Relaxed structures from a DFT study of the gas-phase protolysis NbCl5 + CH3CH2OH → Nb(CH3CH2O)Cl4 + HCl

They can include metastable forms and fragments. Learned potentials proposed many of the starting structures.

A free molecule (2 C, 4 Cl, 5 H, 1 Nb and 1 O atoms, singlet), relaxed in ωB97X-D3(BJ):
13
pbc="F F F"
Nb -0.533 0.622 1.773
C 0.024 -0.451 -1.97
H -0.901 -1.046 -1.983
H -0.243 0.616 -2.009
H 0.611 -0.696 -2.869
C 0.844 -0.752 -0.728
H 1.129 -1.814 -0.67
H 1.76 -0.137 -0.686
O 0.098 -0.454 0.439
Cl -2.56 0.822 0.76
Cl 1.263 1.971 1.253
Cl -0.365 -0.955 3.386
Cl -1.126 2.274 3.303

The reactants' complex (2 C, 5 Cl, 6 H, 1 Nb and 1 O atoms, singlet), relaxed in ωB97X-D3(BJ):
15
pbc="F F F"
Nb -0.222 1.624 1.477
Cl 1.863 1.953 0.557
Cl -1.127 3.046 -0.095
Cl 0.625 -0.16 2.7
Cl -2.367 0.772 1.843
Cl -0.149 3.1 3.16
C 0.168 -1.612 -1.857
H 0.897 -2.395 -2.115
H 0.16 -0.863 -2.662
H -0.826 -2.087 -1.805
C 0.55 -0.982 -0.534
H 0.562 -1.711 0.291
H 1.531 -0.496 -0.579
O -0.38 0.079 -0.195
H -1.284 -0.266 -0.186
